First-principles data

- germanium(IV) selenide (GeSe2) in P-3m1, no. 164: rev-vdW-DF2 lowest optical phonon at the zone centre (negative if imaginary) 108.0 cm⁻¹
- La2O7ScTa in Cmmm, no. 65: SevenNet-0+D3(BJ) (machine-learned potential) lowest optical phonon at the zone centre (negative if imaginary) -225.7 cm⁻¹
- Al3As4B2Sb in Cm, no. 8: PET-OMat-S+D3(BJ) (machine-learned potential) lowest optical phonon at the zone centre (negative if imaginary) 31.94 cm⁻¹
- EuF2S2Zr in P4mm, no. 99: SevenNet-0 (machine-learned potential) lowest optical phonon at the zone centre (negative if imaginary) 81.86 cm⁻¹
- smithsonite (zinc(II) carbonate), +1.5% equibiaxial strain in (0001), other strain components zero: DFT-PBEsol lowest optical phonon at the zone centre (negative if imaginary) 144.6 cm⁻¹, mean electronic relative permittivity 3.486, long-wavelength refractive index (mean over directions) 1.867, birefringence (extraordinary less ordinary index) -0.266; vs expt.: unstrained ZnCO3 (R-3c): refractive index 1.7; unstrained ZnCO3 (smithsonite, R-3c): size of the birefringence 0.23 (at 589 nm)
- Al2Ru in I4/mmm, no. 139, -1% uniaxial deformation along [100]: DFT-PBE lowest optical phonon at the zone centre (negative if imaginary) 245.6 cm⁻¹
- ordered Ge0.5Si0.5C in R3m, no. 160: DFT-PBEsol lowest optical phonon at the zone centre (negative if imaginary) 202.5 cm⁻¹
- AuPtSn8 in C222, no. 21: PET-OMAD-S (machine-learned potential) lowest optical phonon at the zone centre (negative if imaginary) 40.69 cm⁻¹
- FeMnNi2P2 in Pmn2_1, no. 31: PET-OMat-S (machine-learned potential) lowest optical phonon at the zone centre (negative if imaginary) 102.5 cm⁻¹
- tantalum disulphide (TaS2), 2D sheet, under an in-plane biaxial strain of +1.2%: DFT-PBE lowest optical phonon at the zone centre (negative if imaginary) 211.5 cm⁻¹
- BiC2V in R3m, no. 160: PBE+D3(BJ) lowest optical phonon at the zone centre (negative if imaginary) 82.15 cm⁻¹
- HfSSe3Zr in P3m1, no. 156: PBE+D3(BJ) lowest optical phonon at the zone centre (negative if imaginary) 27.21 cm⁻¹
- rutile SnO2 in P42/mnm, +3% biaxial strain in the (001) plane: MS2 lowest optical phonon at the zone centre (negative if imaginary) 138.1 cm⁻¹
- B2NP in R3m, no. 160: PET-OMAD-S (machine-learned potential) lowest optical phonon at the zone centre (negative if imaginary) 288.5 cm⁻¹
- LiAu2 in P-3m1: DFT-r2SCAN lowest optical phonon at the zone centre (negative if imaginary) 32.84 cm⁻¹
- AgMo3 in Pm-3m, no. 221: DFT-PBE lowest optical phonon at the zone centre (negative if imaginary) 147.3 cm⁻¹
- CaF4Mn in I4/mcm, no. 140, under biaxial strain of +1.2% in the (001) plane: SevenNet-l3i5 (machine-learned potential) lowest optical phonon at the zone centre (negative if imaginary) -77.85 cm⁻¹
- ordered Si0.5Ge0.5 in Amm2, no. 38, +2.4% equibiaxial strain in (100), other strain components zero: DFT-PBE lowest optical phonon at the zone centre (negative if imaginary) 79.79 cm⁻¹
- Al2NP in P3m1, +2.25% shear strain between [0001] and [1-100]: DFT (LDA) lowest optical phonon at the zone centre (negative if imaginary) 146.4 cm⁻¹
- NiRu in P4/mmm, no. 123: SevenNet-l3i5 (machine-learned potential) lowest optical phonon at the zone centre (negative if imaginary) 135.7 cm⁻¹
- alpha-PbO2 in Pbcn, +2% biaxial strain in the (100) plane, other dimensions held: DFT-PBEsol lowest optical phonon at the zone centre (negative if imaginary) 78.03 cm⁻¹
- WZ gallium monoarsenide: PET-MAD-S 1.6 (machine-learned potential) lowest optical phonon at the zone centre (negative if imaginary) 64.20 cm⁻¹
- delafossite copper indium oxide, under biaxial strain of +1.5% in the (11-20) plane: DFT-PBE lowest optical phonon at the zone centre (negative if imaginary) 116.3 cm⁻¹
- titanium monosilicide (TiSi) in Cmmm, no. 65: DFT-PBEsol lowest optical phonon at the zone centre (negative if imaginary) 142.8 cm⁻¹